DFT results

The reaction [C4H7O2]* + MoO2Cl2 → Cl* + [C4H7O2]MoO2Cl* at a full inhibitor layer of butanoic acid (bound by nPrCOOH → C4H7O2* + ½ H2; 5.6 per nm²) on TiN (100), bare (1.78 nm² supercell) was studied in r2SCAN+rVV10 (remark: not checked against measurements; in the adsorbed product the ligand only bridges to the surface), where its ΔE, separated reactants → adsorbed products equals 0.32 eV. The reaction Si-H* + Ru(dmbd)(CO)3 → Si-Ru(CO)3(dmbd·H)* (Ru(dmbd)(CO)3 = tricarbonyl(2,3-dimethylbutadiene)ruthenium) on hydrogen-passivated Si$_{0.5}$Ge$_{0.5}$(100)-(2×1) surface with a single H on every dimer atom (1.22 nm² supercell) was studied in r2SCAN+rVV10 (remark: not checked against measurements; one random arrangement of the alloy), where its ΔE, separated reactants → adsorbed products equals -0.35 eV. The reaction MoO2Cl2 → MoO2Cl* + Cl* at a full inhibitor layer of phenylphosphonic acid (bound by PhPO3H2 → PC6H6O3* + ½ H2; 2.0 per nm²) on bare Mo(110) (1.54 nm² cell) was studied in rev-vdW-DF2//r2SCAN+rVV10 (remark: not checked against measurements; other bonds change too), where its ΔE, separated reactants → adsorbed products equals -1.59 eV. Within RPBE//r2SCAN+rVV10, the reaction C4H9S* → C4H9* + S* at a full inhibitor layer of butanethiol (bound by BuSH → C4H9S* + ½ H2; 6.1 per nm²) on bare W(110) surface (1.48 nm² supercell) (remark: r2SCAN+rVV10 missed its lab check on layers' densities and losses; the products may lie far above their lowest places) is found to have a reaction energy ΔE, products in the adsorbed state of 0.21 eV. Within optB88-vdW//r2SCAN+rVV10, the reaction Ru(chd)(CO)3 → Ru(chd)(CO)2* + CO* (Ru(chd)(CO)3 = tricarbonyl(1,3-cyclohexadiene)ruthenium) at a full inhibitor layer of pyridine (bound by pyridine → C5H4N* + ½ H2; 4.7 per nm²), less one molecule per cell, on bare Cu(111) surface (1.48 nm² supercell) (remark: not checked against measurements; the inhibitors move aside, over an unknown barrier) is found to have a ΔE, separated reactants → adsorbed products of 1.10 eV. The reaction N-H* + MoCl5 → N-MoCl4* + HCl at a full inhibitor layer of butanethiol (bound by BuSH + NH2* → C4H9S* + NH3; 3.4 per nm²), less one molecule per cell, on dimerized Si(100)-(2×1) slab bearing one NH$_{2}$ per dimer along one side of the row and one H per dimer along the other (1.18 nm² supercell) was studied in rev-vdW-DF2//r2SCAN+rVV10 (remark: not checked against measurements), where its ΔE, separated reactants → adsorbed products equals -0.28 eV and its ΔE$_{rxn}$ (separated reactants → separated products) equals 0.02 eV. The reaction Hf(NMe2)4 → C8H23HfN4* + H* (by C-H scission; Hf(NMe2)4 = tetrakis(dimethylamido)hafnium) on Ru(0001), with a full layer of H in fcc hollows (1.01 nm² cell) was studied in RPBE//r2SCAN+rVV10 (remark: not checked against measurements), where its ΔE, separated reactants → adsorbed products equals 2.00 eV. Within rev-vdW-DF2//r2SCAN+rVV10, the reaction Mo(C6H6)2 → Mo(C6H6)* + C6H6 on model of the native oxide film on cobalt, wurtzite CoO(0001) with bridging OH at a surface density of 5.7 nm⁻² (1.40 nm² supercell) (remark: not checked against measurements; a structure isn't fully relaxed; this method nearly closes the oxide's gap) is found to have a ΔE, separated reactants → adsorbed products of -0.79 eV and a ΔE$_{rxn}$ (separated reactants → separated products) of -0.88 eV. The reaction Mo(PhEt)* + H2 → MoH(PhEt·H)* on amorphous WO3 with 4.1 OH per nm² (a model of tungsten's native oxide), carrying the product of Mo(PhEt)2 → Mo(PhEt)* + PhEt (1.46 nm² supercell) was studied in rev-vdW-DF2//r2SCAN+rVV10 (remark: not checked against measurements; one patch of a glass that a learned potential made; the precursor's own reaction is doubtful), where its ΔE, separated reactants → adsorbed products equals 0.00 eV. Within optB88-vdW//r2SCAN+rVV10, the reaction Si-H* + Ru(PhEt)(Et-chd) → Si-Ru(Et-chd)(PhEt·H)* (Ru(PhEt)(Et-chd) = (1-ethyl-1,4-cyclohexadiene)(ethylbenzene)ruthenium) on α-cristobalite SiO2(101) with 4.9 Si-H per nm² (1.63 nm² cell) (remark: not checked against measurements; the path runs on past a lower product) is found to have a reaction energy with the products still adsorbed and the surface annealed, referenced to the separated reactants of 0.40 eV. Within optB88-vdW//r2SCAN+rVV10, the reaction O-[C4H12NSi]* + Hf(NMe2)4 → O-Hf(NMe2)3* + [C4H12NSi]NMe2 (Hf(NMe2)4 = tetrakis(dimethylamido)hafnium) at a full inhibitor layer of bis(dimethylamino)dimethylsilane (bound by SiMe2(NMe2)2 + H* → SiC4H12N* + C2H7N; 1.9 per nm²) on disordered RuO$_{2}$ adlayer on Ru(0001) with surface OH coverage of 3.8 per nm² (model of native RuOx on Ru) (1.57 nm² supercell) (remark: not checked against measurements; its electronic state is in doubt; one patch of a glass that a learned potential made) is found to have a ΔE, separated reactants → adsorbed products of -0.54 eV and a ΔE$_{rxn}$ (separated reactants → separated products) of -1.32 eV. The reaction N-H* + RuCp2 → N-Ru(C5H5)* + CpH (RuCp2 = bis(cyclopentadienyl)ruthenium) on F/NH-terminated amorphous Si$_{3}$N$_{4}$ (4.3 F nm⁻², 4.3 NH nm⁻²) (1.16 nm² supercell) was studied in ωB97M-V//r2SCAN+rVV10 (remark: not checked against measurements; its edge-sharing tetrahedra may be unusually reactive; one patch of a glass that a learned potential made; the slab has a lower form), where its ΔE, separated reactants → adsorbed products equals 0.92 eV, its ΔE$_{rxn}$ (separated reactants → separated products) equals 2.63 eV and its E$_{des}$ of the gaseous product equals 1.71 eV. Within HSE06-D3(BJ)//r2SCAN+rVV10, the reaction HfCl4 → HfCl3* + Cl* at a full inhibitor layer of methanethiol (bound by MeSH + OH* → CH3S* + H2O; 3.3 per nm²) on OH-terminated amorphous HfO$_{2}$ (6.7 OH nm⁻²) (1.19 nm² supercell) (remark: not checked against measurements; one patch of a glass that a learned potential made) is found to have a ΔE, separated reactants → adsorbed products of -1.80 eV. Within optB88-vdW//r2SCAN+rVV10, the reaction Ru(EtCp)(dmpd) → Ru(EtCp)* + dmpd* (Ru(EtCp)(dmpd) = (2,4-dimethylpentadienyl)(ethylcyclopentadienyl)ruthenium) on bare Pt(111) surface (1.07 nm² supercell) (remark: not checked against measurements; its electronic state is in doubt) is found to have a ΔE, separated reactants → adsorbed products of -2.82 eV. The reaction O-[C3H9Si]* + MoCl5 → O-MoCl4* + [C3H9Si]Cl at a full inhibitor layer of (dimethylamino)trimethylsilane (bound by SiMe3(NMe2) + H* → SiC3H9* + C2H7N; 2.7 per nm²) on amorphous MoO3 with 4.1 OH per nm² (a model of molybdenum's native oxide) (1.46 nm² cell) was studied in rev-vdW-DF2//r2SCAN+rVV10 (remark: not checked against measurements; one patch of a glass that a learned potential made), where its ΔE, separated reactants → adsorbed products equals 0.47 eV and its ΔE$_{rxn}$ (separated reactants → separated products) equals 0.10 eV. The reaction Mo(CO)6 → Mo(CO)5* + CO on hydroxylated (0001) face of hexagonal wurtzite ZnO with OH in bridging positions at 5.6 groups per nm² (1.08 nm² supercell) was studied in ωB97M-V//r2SCAN+rVV10 (remark: not checked against measurements; the polar slab has an unscreened field), where its ΔE, separated reactants → adsorbed products equals -0.43 eV, its ΔE$_{rxn}$ (separated reactants → separated products) equals -0.18 eV and its E$_{des}$ of the gaseous product equals 0.26 eV. The reaction HfCl4 → HfCl4* (between the inhibitors) at a full inhibitor layer of (dimethylamino)trimethylsilane (bound by SiMe3(NMe2) → SiC5H14N* + ½ H2; 2.0 per nm²) on bare Rh(111) (0.99 nm² cell) was studied in r2SCAN+rVV10 (remark: not checked against measurements; r2SCAN+rVV10's magnetism here may be an artefact; the inhibitors move aside, over an unknown barrier), where its ΔE, separated reactants → adsorbed products equals -1.84 eV. Within rev-vdW-DF2//r2SCAN+rVV10, the reaction Ru(EtCp)(NC4H4) → Ru(EtCp)* + NC4H4* (Ru(EtCp)(NC4H4) = (ethylcyclopentadienyl)(pyrrolyl)ruthenium) on bare cubic TaN(100), distorted (1.54 nm² cell) (remark: not checked against measurements; a structure isn't fully relaxed; its electronic state is in doubt; the ideal slab's distortion is peculiar to this cell) is found to have a ΔE, separated reactants → adsorbed products of -3.23 eV. The reaction HfCp(NMe2)3 → C11H22HfN3* + H* (by C-H scission; HfCp(NMe2)3 = (cyclopentadienyl)tris(dimethylamido)hafnium) on bare Ir(111) surface (1.02 nm² supercell) was studied in optB88-vdW//r2SCAN+rVV10 (remark: not checked against measurements), where its ΔE, separated reactants → adsorbed products equals -2.89 eV. The reaction SiMe2Cl2 → SiMe2Cl* + Cl* (with one of the surface's OH pulled off it and onto the Si in the product's settled form, so that the unit has no bond to the surface; SiMe2Cl2 = dichlorodimethylsilane) on OH-terminated amorphous Al$_{2}$O$_{3}$ (7.2 OH nm⁻²) (1.11 nm² supercell) was studied in HSE06-D3(BJ)//r2SCAN+rVV10 (remark: not checked against measurements; a product has no bond to the surface, and might desorb; one patch of a glass that a learned potential made; the slab has a lower form), where its reaction energy with the products still adsorbed and the surface annealed, referenced to the separated reactants equals -1.48 eV. Within HSE06-D3(BJ)//r2SCAN+rVV10, the reaction Mo(PhEt)2 → MoC8H10(H)* + C8H10* (addition of the surface's O-H to its PhEt ligand and its Mo, with what it took from the surface in brackets, in which further bonds part too; Mo(PhEt)2 = bis(ethylbenzene)molybdenum) on OH-terminated amorphous InGaZnO$_{4}$ (6.9 OH nm⁻²) (1.16 nm² supercell) (remark: not checked against measurements; one patch of a glass that a learned potential made; the slab has a lower form) is found to have a reaction energy with the products still adsorbed and the surface annealed, referenced to the separated reactants of -0.73 eV.